First-principles data

Within PBEsol, Al4CoNiRu2 (P4/mmm, No. 123) is found to have an average DOS within approximately ±0.2 eV of the Fermi level of 0.506 states/eV per atom.
Within optB88-vdW, MoNi3 (Pmmn) is found to have an average DOS within approximately ±0.2 eV of the Fermi level of 0.812 states/eV per atom.